DFT results

[PBEsol on HSE06 geometries] diamond-cubic germanium (Fd3̄m), S–In defect pair (S_{Ge}–In_{Ge}), at the measured lattice, charge 0, spin 1/2, about C3v symmetry, nucleus: Ge with 3 Ge at 2.45 Å and 1 S at 2.47 Å, with the most spin, mean of 3 alike (remark: the cell is far too small for this state; sensitive to the k-mesh; the isotropic part lacks core polarization): ⁷³Ge Fermi contact hyperfine interaction = -38.3 MHz, ⁷³Ge anisotropic hf coupling A_aniso (A∥ = A_iso + 2A_aniso) = -3.76 MHz